Computed values

When Sc on the Ti site (Sc_Ti) in anatase (titania) (charge 0, spin 1/2, about C2v symmetry, nucleus: O with 2 Ti at 2.09 Å and 1 Sc at 2.24 Å, with the most spin) is calculated with r2SCAN on HSE06 geometries (remark: a lower, rearranged state exists; in a test radical the isotropic part was over 25% off the all-electron value), the ¹⁷O Fermi contact term is -96.6 MHz and the ¹⁷O dipolar hyperfine coupling T (A∥ = a_iso + 2T) is -121 MHz.

When the O–Al complex (O_C–Al_Si) in 4H-silicon carbide (4H polytype, charge 0, spin 1/2, on the hexagonal site of C and the quasi-cubic site of Si, about C1 symmetry, nucleus: O with 2 Si at 1.77 to 1.78 Å and 1 Al at 1.94 Å, part of the defect, 2.58 Å from the atom with the most spin) is calculated with PBEsol on HSE06 geometries, the ¹⁷O Fermi contact term is -162 MHz, the ¹⁷O dipolar hyperfine coupling T (A∥ = a_iso + 2T) is -7.58 MHz, the oxygen-17 quadrupole coupling constant (QCC) is 4.23 MHz and the N↑ − N↓ in the atom's Voronoi cell is 0.095 electrons.

We ran HSE06 on the Zr–Y complex (Zr_Hf–Y_Hf) in monoclinic hafnium dioxide [P21/c] (charge +1, spin 1, about C1 symmetry, nucleus: O with 2 Hf at 2.15 to 2.17 Å and 1 Y at 2.37 Å, with the most spin) and found that its ¹⁷O Fermi contact term is -22.2 MHz, its ¹⁷O dipolar hyperfine coupling T (A∥ = a_iso + 2T) is -60.1 MHz, its oxygen-17 quadrupole coupling constant (QCC) is -14.3 MHz, its electric field gradient asymmetry parameter is 0.30, its N↑ − N↓ in the atom's Voronoi cell is 0.804 electrons and its s-projected spin magnetization within the atom's PAW sphere is 0.011 electrons.

We ran r2SCAN on HSE06 geometries on the Zn–Ga complex (Zn_Sn–Ga_Sn) in tetragonal rutile stannic oxide (charge -2, spin 1/2, about Cs symmetry, nucleus: O with 1 Ga at 2.09 Å, 1 Sn at 2.14 Å and 1 Zn at 2.29 Å, with the most spin) (remark: in a test radical the isotropic part was over 25% off the all-electron value) and found that its ¹⁷O Fermi contact term is -103 MHz and its ¹⁷O dipolar hyperfine coupling T (A∥ = a_iso + 2T) is -127 MHz.

We ran DD-PBE0 on HSE06 geometries on the Zr–Zr complex (Zr_Al–Zr_Al) in sapphire (aluminium oxide) (charge +1, spin 1/2, about D3 symmetry, nucleus: O with 4 Al at 1.84 to 1.97 Å, 4.32 Å from the atom with the most spin, mean of 6 alike) and found that its ¹⁷O Fermi contact term is -0.90 MHz, its ¹⁷O dipolar hyperfine coupling T (A∥ = a_iso + 2T) is -0.16 MHz, its oxygen-17 quadrupole coupling constant (QCC) is 2.19 MHz and its N↑ − N↓ in the atom's Voronoi cell is 0.001 electrons.

We ran DD-PBE0 on HSE06 geometries on the vacancy–Li complex (V_Mg–Li_Mg) in magnesia (charge -1, spin 1, about C2v symmetry, nucleus: O with 4 Mg at 2.10 to 2.20 Å and 1 Li at 2.22 Å, with the most spin, mean of 2 alike) and found that its ¹⁷O Fermi contact term is -25.9 MHz, its ¹⁷O dipolar hyperfine coupling T (A∥ = a_iso + 2T) is -63.4 MHz, its oxygen-17 quadrupole coupling constant (QCC) is -16.5 MHz and its N↑ − N↓ in the atom's Voronoi cell is 0.868 electrons.

We ran HSE06 on the N–N complex (N_O–N_O) in monoclinic zirconium oxide (charge +2, spin 1, on the O site with 3 Zr at a mean 2.09 Å and the O site with 3 Zr at a mean 2.09 Å, about C1 symmetry, nucleus: O with 3 Zr at 2.07 to 2.12 Å, 2.67 Å from the atom with the most spin) (remark: the ground state is unsure) and found that its ¹⁷O Fermi contact term is -4.00 MHz, its ¹⁷O dipolar hyperfine coupling T (A∥ = a_iso + 2T) is -1.98 MHz, its oxygen-17 quadrupole coupling constant (QCC) is -0.94 MHz, its electric field gradient asymmetry parameter is 0.20, its N↑ − N↓ in the atom's Voronoi cell is 0.022 electrons and its s-projected spin magnetization within the atom's PAW sphere is 0.001 electrons.

When the Hf–Be complex (Hf_Ga–Be_Ga) in β-gallia [C2/m] (charge +1, spin 1/2, on the Ga site with 4 O at a mean 1.84 Å and the Ga site with 6 O at a mean 2.00 Å, about C1 symmetry, nucleus: O with 1 Be at 1.60 Å and 2 Ga at 1.83 to 1.94 Å, 2.66 Å from the atom with the most spin) is calculated with r2SCAN on HSE06 geometries (remark: in a test radical the isotropic part was over 25% off the all-electron value), the ¹⁷O Fermi contact term is -5.96 MHz and the ¹⁷O dipolar hyperfine coupling T (A∥ = a_iso + 2T) is -7.68 MHz.

We ran HSE06 on Ta on the Hf site (Ta_Hf) in HZO [Pc] (polar orthorhombic phase, Hf and Zr in alternate (001) planes, charge 0, spin 1/2, about C1 symmetry, nucleus: O with 1 Ta at 2.12 Å, 2 Zr at 2.15 to 2.25 Å and 1 Hf at 2.25 Å, 2.12 Å from the atom with the most spin) and found that its ¹⁷O Fermi contact term is 1.37 MHz, its ¹⁷O dipolar hyperfine coupling T (A∥ = a_iso + 2T) is -3.56 MHz, its oxygen-17 quadrupole coupling constant (QCC) is 0.90 MHz, its electric field gradient asymmetry parameter is 0.72, its N↑ − N↓ in the atom's Voronoi cell is 0.040 electrons and its p-orbital spin population in the atom's PAW sphere is 0.006 electrons.

We ran r2SCAN on HSE06 geometries on Mg on Ge's site in α-quartz GeO2 [P3121] (charge +1, spin 3/2, about C2 symmetry, nucleus: O with 1 Ge at 1.75 Å and 1 Mg at 1.90 Å, 3.06 Å from the atom with the most spin, mean of 2 alike) (remark: a lower, rearranged state exists; the ground state is unsure; in a test radical the isotropic part was over 25% off the all-electron value) and found that its ¹⁷O Fermi contact term is -17.4 MHz and its ¹⁷O dipolar hyperfine coupling T (A∥ = a_iso + 2T) is -23.7 MHz.

When the Sn–As complex (Sn_Si–As_Si) in α-quartz silicon dioxide (charge 0, spin 1/2, about C1 symmetry, nucleus: O with 1 Si at 1.63 Å and 1 As at 1.75 Å, 1.75 Å from the atom with the most spin) is calculated with DD-PBE0 on HSE06 geometries (remark: this charge is never the stable one), the ¹⁷O Fermi contact term is -37.1 MHz, the ¹⁷O dipolar hyperfine coupling T (A∥ = a_iso + 2T) is -9.48 MHz, the oxygen-17 quadrupole coupling constant (QCC) is -7.65 MHz and the N↑ − N↓ in the atom's Voronoi cell is 0.050 electrons.

We ran PBEsol on HSE06 geometries on the Y–P complex (Y_Hf–P_Si) in hafnium orthosilicate [I41/amd] (charge +1, spin 1/2, about Cs symmetry, nucleus: O with 1 Si at 1.60 Å and 2 Hf at 2.13 to 2.29 Å, 2.67 Å from the atom with the most spin, mean of 2 alike) and found that its ¹⁷O Fermi contact term is -1.37 MHz, its ¹⁷O dipolar hyperfine coupling T (A∥ = a_iso + 2T) is -8.58 MHz and its N↑ − N↓ in the atom's Voronoi cell is 0.054 electrons.